Calculated properties

[HSE06] SiO2/Si(001) interface, Si dangling bond (backed by three Si, a model of the Pb1 centre) with added CH3 near the interface, 0.7 Å into the Si from interface 2 (remark: one site in one model; the site was built around H, so may be tight; a lower structure may be missing; not checked against measurements): passivation reaction energy (negative if exothermic) exchanging atoms with graphite and H2 molecules (Fermi level at mid-gap of Si) = -1.72 eV, passivation reaction energy (negative if exothermic) from CH4, releasing 1/2 H2 (Fermi level at mid-gap of Si) = -0.35 eV
[HSE06] Si dangling bond (backed by two Ge and one Si) with added CH3 near the interface of HfO2/SiO2 on Si0.75Ge0.25(001) strained to Si, 0.6 Å into the Si0.75Ge0.25 from interface 4, the lower (001) face of Si0.75Ge0.25 against SiO2 (remark: one site in one model; the site was built around H, so may be tight; a lower structure may be missing; not checked against measurements): passivation reaction energy (negative if exothermic) exchanging atoms with graphite and H2 molecules (Fermi level at mid-gap of Si0.75Ge0.25) = -0.97 eV, passivation reaction energy (negative if exothermic) from CH4, releasing 1/2 H2 (Fermi level at mid-gap of Si0.75Ge0.25) = 0.41 eV